First-principles data

Task: estimate the r2SCAN+rVV10 result for the Ni3InAl2(110) surface in P4/mmm (8.3 Å film).
Answer: surface formation energy 1.69 J/m²

Task: estimate the r2SCAN+rVV10 result for the GaAlBAs3(010) surface in Cm (5.6 Å film).
Answer: surface formation energy 0.98 J/m²

Task: estimate the PBEsol result for the Mo2RhNi(100) surface in I4/mmm (7.5 Å film).
Answer: surface formation energy 2.93 J/m²

Q: What does HSE06 give for the IrIn2O6(001) surface in P42/mnm (14.7 Å film) (remark: doubtful: it includes the strain energy of another functional's geometry)?
A: The surface formation energy is 1.52 J/m².

Q: What does PBEsol give for the CoCuAl(100) surface in P21/m (15.4 Å film)?
A: The surface formation energy is 1.93 J/m².

Q: What does GAM give for the LaCoIrGe2(100) surface in I-4m2 (8.2 Å film) (remark: doubtful: it includes the strain energy of another functional's geometry)?
A: The surface formation energy is 1.26 J/m².

Task: estimate the PBEsol result for the (100) surface of Co4Zn in I4/m (8.3 Å film).
Answer: surface formation energy 2.54 J/m²

Q: What does r²SCAN give for the ZnBi2O6(11-20) surface in P-31m (10.9 Å film)?
A: The surface formation energy is 0.98 J/m².

Task: estimate the HSE06 result for the Y5PtAu4(110) surface in P4/mmm (10.0 Å film) (remark: doubtful: it includes the strain energy of another functional's geometry).
Answer: surface formation energy 1.05 J/m²

Task: estimate the MS-PBEl result for the LaAuAs(11-20) surface in P3m1 (4.4 Å film) (remark: doubtful: it includes the strain energy of another functional's geometry).
Answer: surface formation energy 0.87 J/m²

Q: What does optPBE-vdW give for the (101) surface of NbSn2 in I4/mcm (4.3 Å film) (remark: doubtful: it includes the strain energy of another functional's geometry)?
A: The surface formation energy is 0.92 J/m².

Q: What does HSE06 give for the Cd3HgSe4(010) surface in Pmc21 (14.9 Å film)?
A: The surface formation energy is 0.22 J/m².

Q: What does LDA give for the Ag4Cu(001) surface in Cmcm (4.0 Å film) (remark: doubtful: it includes the strain energy of another functional's geometry)?
A: The surface formation energy is 1.56 J/m².

Task: estimate the rev-vdW-DF2 result for the (001) facet of LiO2 (lithium superoxide) in Pa-3 (7.2 Å film) (remark: doubtful: it includes the strain energy of another functional's geometry).
Answer: surface formation energy 0.14 J/m²

Q: What does AM05 give for the (001) surface of Pd2AsSe in P21/c (8.5 Å film) (remark: doubtful: it includes the strain energy of another functional's geometry)?
A: The surface formation energy is 0.96 J/m².

Q: What does PBEsol give for the (100) surface of Ir8Rh in I4/mmm (8.1 Å film)?
A: The surface formation energy is 3.39 J/m².

Q: What does HISS give for the RbAgO2(100) surface in Cmcm (11.6 Å film) (remark: doubtful: it includes the strain energy of another functional's geometry)?
A: The surface formation energy is 0.19 J/m².

Task: estimate the PBEsol result for the CsRbOsO4(100) surface in I-4 (16.6 Å film).
Answer: surface formation energy 0.16 J/m²

Task: estimate the HSE06 result for the Pt4Cu3Al(100) surface in C2/m (5.9 Å film) (remark: doubtful: it includes the strain energy of another functional's geometry).
Answer: surface formation energy 1.87 J/m²

Q: What does PET-MAD-S 1.6 (machine-learned potential) give for the Cu3SbTe4(010) surface in Pmn21 (14.6 Å film)?
A: The surface formation energy is 0.25 J/m².

Task: estimate the r²SCAN result for the YbGa(110) surface in Pm-3m (5.0 Å film) (remark: doubtful: two programs disagree under PBEsol).
Answer: surface formation energy 0.88 J/m²

Q: What does PBEsol give for the (11-20) surface of Mg8LaSb6 in R-3 (8.1 Å film)?
A: The surface formation energy is 0.75 J/m².

Task: estimate the HSEsol result for the Ti4CoBi2(101) surface in I4/mcm (4.4 Å film) (remark: doubtful: it includes the strain energy of another functional's geometry).
Answer: surface formation energy 1.58 J/m²

Task: estimate the PET-OMat-S (machine-learned potential) result for the (010) surface of La5NiTe2 in Pbam (18.8 Å film).
Answer: surface formation energy 0.61 J/m²

Task: estimate the HSE06 result for the (010) surface of AuAsTe in Cm (10.0 Å film) (remark: doubtful: it includes the strain energy of another functional's geometry).
Answer: surface formation energy 0.70 J/m²

Task: estimate the PET-MAD-S 1.6 (machine-learned potential) result for the (010) surface of TlF3 in Pnma (7.1 Å film).
Answer: surface formation energy 0.31 J/m²

Q: What does TM give for the MgZn2Al2(100) surface in I4/mmm (5.8 Å film) (remark: doubtful: it includes the strain energy of another functional's geometry)?
A: The surface formation energy is 1.26 J/m².

Q: What does PBEsol give for the (001) surface of KAuS3 in C2/c (13.8 Å film)?
A: The surface formation energy is 0.11 J/m².

Q: What does SevenNet-l3i5 (machine-learned potential) give for the Cs4CaF5(001) surface in I4/m (4.5 Å film)?
A: The surface formation energy is 0.08 J/m².

Task: estimate the optB88-vdW result for the AuSnAs(100) surface in C2 (16.7 Å film).
Answer: surface formation energy 0.54 J/m²

Q: What does r2SCAN+rVV10 give for the CaNi2In2(010) surface in C2/m (6.0 Å film)?
A: The surface formation energy is 1.26 J/m².

Q: What does EAM (force field) give for the CoPt2Ni2(11-20) surface in R3m (9.2 Å film)?
A: The surface formation energy is 2.25 J/m².